Compound; Method; Activation entropy ΔS‡ at 298 K and 1 bar for the singlet pathway from isolated reactants [J/(mol K)]; ZPE(TS) − ΣZPE(isolated reactants) for the singlet path [kJ/mol]
gas-phase conversion of MoO2Br2 to MoO2(HCOO)Br via protonolysis by HCOOH with release of HBr; ωB97X-D3(BJ); -170.6; -8.4